Calculated properties

crystal, space group, system, functional, average DOS within approximately ±0.4 eV of the Fermi level [states/eV per atom]
GaIr2Ge, P21/c, superlattice period 2 + 2, MS-B86bl, 0.300
SnZr3, P63/mmc, -, optB88-vdW, 0.997
Ga4Pt4YLa, P4mm, superlattice period 1 + 1, r2SCAN meta-GGA, 0.536
CaRhGeN, P4/nmm, -, HSE06 hybrid DFT, 0.176